First-principles data

1. hcp Ru(0001) / 7 F atoms nm⁻² / hcp Ru(0001), stack given from the bottom upwards, close-packed rows aligned: LAK + Landauer transport (remark: the same calculation in r2SCAN missed its lab check on sharp joins of pure metals; an idealized interface) RA 0.670 fΩ m², mean electron reflectivity 53.3 %, G/A (Landauer) 0.7966 ×10¹⁵ S/m²
2. Pca2₁ HfO2 with 3.12% Ba on cation sites, compensated by vacancies on 1.56% of O sites, (001) film, equibiaxial strain -1%, one SQS realization (Hf31BaO63), lowest unconstrained path found for polarization switching in 32 f.u.: HSE06 on r2SCAN+rVV10 geometries (remark: not checked against measurements; the path passes a structure below both polar states) ferroelectric switching barrier 35.8 meV per formula unit
3. the product complex of the gas-phase protolysis Rh(cod)Cp + CH3OH → Rh(CH3O)(cod) + CpH, singlet; cod: 1,5-cyclooctadiene: r2SCAN-D4//ωB97X-D3(BJ) (remark: not checked against measurements) enthalpy relative to the separated reactants at 298 K 68.3 kJ/mol
4. one F atom replacing one O atom in a-InGaZnO4 at a reduced density of 4.75 g/cm³, oxygen site, original nearest neighbors: Ga 1.83 Å, In 2.10 Å, In 2.21 Å: HSE (remark: a learned potential made the glass; not checked against measurements; one site in one model; includes a lasting rearrangement of the glass) (+/-) charge transition level below the CBM -0.23 eV
5. bare RuAl(110), surface Ru atom (bonded to 6 Al and 4 Ru, and to Cl of the adsorbate; 0.1 Å above the adsorbate-free surface's top heavy atom; one of 4 alike) beside reacted Cl2 (split into 2 × Cl (on Al and Ru)), coverage 1.00 per nm²: r2SCAN ΔSCF on r2SCAN+rVV10 geometries (remark: its lab check passed, but had no case like this; its calibration, in a metal, may not carry over; other products may be lower) Ru 3d5/2 core-level binding energy relative to E_F (calibrated against one experimental peak) 278.66 eV
6. a 6-atom W cluster on monolayer WS2, lowest form found, unreacted with the surface: GGA-PBEsol (remark: the same calculation in r2SCAN+rVV10 missed its lab check; rests on an intact structure that is metastable against reacting with the surface) single-atom removal energy, referenced to an isolated adatom on the surface 6.13 eV, dissociation energy into adsorbed 3-atom and 3-atom clusters 7.84 eV
7. gas-phase reaction SnMe3(NEt2) → SnHMe3 + EtN=CHMe: transition-state theory on ωB97M(2)//PBE0-D3(BJ) (remark: not checked against measurements) base-10 logarithm of the high-pressure limiting rate constant (in s⁻¹) at 200 °C -14.6, base-10 logarithm of the high-pressure limiting rate constant (in s⁻¹) at 300 °C -9.7, base-10 logarithm of the high-pressure limiting rate constant (in s⁻¹) at 400 °C -6.2
8. Pca2₁ ZrO2 with 6.25% Ba on cation sites, compensated by vacancies on 3.12% of O sites, film orientation (111), -2% biaxial strain, Zr30Ba2O62 simulation cell, one quasi-random structure: r2SCAN+rVV10 unit-cell volume per cation site 33.76 Å³, mean displacement of the anions along the polar axis from the cubic fluorite positions 0.313 angstrom, (σ_xx + σ_yy)/2 with z along the plane normal, tensile positive -7.5 GPa
9. tetragonal (P42/nmc) ZrO2 with Ta on 12.5% of the cation sites and N on 6.25% of the anion sites, stress-free, one quasi-random Zr28Ta4O60N4 cell: r2SCAN+rVV10 (remark: this method missed its lab check) energy difference from the polar Pca2_1 phase, E − E(Pca2_1) 33.2 meV per formula unit
10. bixbyite In2O3 (Ia-3), Fe migration by the vacancy mechanism, path: the lowest for long-range travel, on In's site, paired with a vacancy of In, charge -3: r²SCAN (remark: a rival form or path lies close; the supercell may bias an open shell's anisotropy; not checked against measurements) rate of change of the diffusion barrier with equibiaxial tensile strain in the (001) plane, lowest value over orientations -56 meV/%, strain derivative of the migration barrier for biaxial strain in the (001) plane (tensile positive), maximum over orientations 92 meV/%, smallest signed change in migration barrier per unit tensile strain over all orientations, uniaxial stress along [110] -43 meV/%, upper limit over orientations of the slope of hopping barrier versus tensile strain, uniaxial loading along [110] 95 meV/%
11. aqueous Si-Br bond breaking on post-halogen-etch Si (Si(SiH3)3-Br cluster) with HF as the attacking species, 3 additional explicit water molecules, 1 M etchant, associative mechanism: ωB97M-V/SMD//B3LYP-D4 (remark: this method missed its lab check; rough, as its top isn't a saddle) overall free-energy barrier ΔG‡ (25 °C, largest climb from the reactants or any earlier minimum) 40.3 kJ/mol, lg(k/s⁻¹) per bond from Eyring theory at 25 °C and c(etchant) = 1 mol/L 5.7, log10 of the dilute-limit bimolecular TST rate constant per bond in M⁻¹ s⁻¹ at 25 °C 6.2
12. amorphous SiCN:H with a hydrogen content of 21 at.% (simulation cell Si46N32C26H28), reaction Si-C + HF → Si-F + H-C of one molecule with one Si-C bond, one representative site: d(Si–C) = 1.88 Å, attacked Si neighbors 4 C, leaving C neighbors 1 H + 3 Si, ∠Si–C–X = 92°, 113°, 137° from this bond: rev-vdW-DF2 on r2SCAN+rVV10 geometries (remark: barely checked against measurements; the glass is a bond-switching model; this glass's gap and easiest reactions may be those of defects; probably about 0.2 eV too low, to judge by coupled cluster on molecules; the highest of 2 saddles) E_TS (vs. free gas + empty glass) 0.87 eV, transition-state energy above the molecule's lowest state beside the bond 0.88 eV
13. Si (elemental silicon), Pt_Si, charge -1, spin 1/2, about C1 symmetry, nucleus: Si with 1 Pt at 2.32 Å and 3 Si at 2.34 to 2.40 Å, 2.32 Å from the atom with the most spin: HSE (remark: not the lowest state that a search found; the ground state is unsure) spin density integrated over the atom's Voronoi cell 0.122 electrons, s contribution to the site's PAW-sphere spin magnetisation 0.008 electrons, spin-up minus spin-down p occupation in the atom's PAW sphere 0.037 electrons, N_d↑ − N_d↓ in the atom's PAW sphere 0.003 electrons
14. Pca21-phase HfO2 doped with 6.25% La and 3.12% Ce (cation-site basis) and containing 1.56% compensating O vacancies (O-site basis), stress-free, single Hf29La2CeO63 special quasirandom structure, lowest-barrier path found without constraints for polarization reversal in 32 formula units: HSE06 on r2SCAN+rVV10 geometries (remark: not checked against measurements; the saddle is unconfirmed) ferroelectric switching barrier 32.4 meV per formula unit
15. OH-terminated α-cristobalite SiO2(101) (single silanols, 4.9 OH/nm²), reaction O-H* + SiMe3(NMe2) → O-SiMe3* + HNMe2 (SiMe3(NMe2) = (dimethylamino)trimethylsilane), 1.63 nm² surface unit cell, gas-phase pressure of 10 Pa: transition-state theory on r2SCAN+rVV10 (remark: this method missed its lab check on sticking probabilities) log10 of the site-normalized net reaction rate in s⁻¹ at 150 °C, with competing channels neglected 1.0, log10 of the site-normalized net reaction rate in s⁻¹ at 250 °C, with competing channels neglected 0.3, log10 of the site-normalized net reaction rate in s⁻¹ at 350 °C, with competing channels neglected -0.2, log10 of the site-normalized net reaction rate in s⁻¹ at 450 °C, with competing channels neglected -0.5
16. one Cr atom on free-standing monolayer 1H-MoSe2 with a vacancy of one Mo and three of its Se neighbours (cut from the upper face), where it lands from above: r2SCAN+rVV10 (remark: this method missed its lab check) out-of-plane position relative to the sheet center plane 0.11 angstrom
17. bilayer of WSSe (Se-W-S from the bottom) on WSe2 midway between AbA BcB and AbA CaC stacking, stacking written from the bottom layer up, anion sites capitalized, lattice mismatch fully accommodated by strain: HSE06-D3(BJ) on r2SCAN+rVV10 geometries (remark: not checked against measurements) change in electrostatic potential from the bottom vacuum to the top vacuum -731.8 mV
18. Td-tungsten(IV) telluride, structure optimized with r2SCAN, axes chosen so that c > b > a: LAK (remark: without dispersion, so weakly bound layers or chains may lie too far apart; its Fermi surface is small, so slight doping could change this greatly) ballistic conductance per unit area across the (111) plane 0.0351 ×10¹⁵ S/m²
19. surface reaction NbCl5* + Si* → NbCl4* + SiCl* on the Si-terminated NbSi2(10-12) surface: rev-vdW-DF2 (remark: the saddle has no imaginary mode on a rigid slab) Nb-Cl separation at the saddle point for the dissociating bond 2.63 angstrom, Cl–Si distance in the transition state, forming bond 2.56 angstrom, net adsorbate charge at the transition state from Bader analysis -1.35 e, ΔE_ZPE‡ for the forward reaction 0.00 eV
20. gas-phase addition TS for WO2Cl2 + HCl → WO(OH)Cl3, on the singlet surface: ωB97X-D3(BJ) imaginary frequency magnitude 1190 cm-1, Hirshfeld fragment charge (first reactant) 0.10 e
21. Pbcn-phase HfO2 supercell with 12.5 Al and 6.25 Ti substituents per 100 cation sites and 3.12 charge-compensating vacancies per 100 O sites, zero stress, one Hf26Al4Ti2O62 special quasirandom structure (SQS): r2SCAN+rVV10 (remark: not checked against measurements; the polar phase is strongly distorted) energy difference from the polar Pca2_1 phase, E − E(Pca2_1) 14.4 meV per formula unit
22. Ni12K2As7 (P-6, No. 174), relaxed using the r2SCAN functional: LAK Fermi velocity averaged over the Fermi surface 2.66 ×10⁵ m/s
23. defective monoclinic Hf0.75Zr0.25O2 (P21/c) containing non-charge-compensated O vacancies, 1.56% of O sites, zero stress, one Hf24Zr8O63 special quasirandom structure (SQS): LDA (remark: not checked against measurements) energy difference from the polar Pca2_1 phase, E − E(Pca2_1) -40.3 meV per formula unit
24. hydroxylated alpha-phase Al2O3 (0001) with 15.3 × 10¹⁴ bridging OH groups per cm², Al atom (in C2H6Al; bonded to 2 C, and to 2 O of the surface) of the adsorbed product of the step O-SiMe3* + Al2Me6 → O-Al2Me5* + SiMe4 (earlier: SiMe3(NMe2) binds at O-H and loses NMe2 as HNMe2), areal coverage of 0.73 per square nanometer: r2SCAN ΔSCF on r2SCAN+rVV10 geometries (remark: its lab check passed, but had no case like this; its calibration, in a metal, may not carry over; the product may have lower forms) Al 2p3/2 BE (vs. E_vac of the adsorbate-free surface, one-point calibration to experiment) 77.40 eV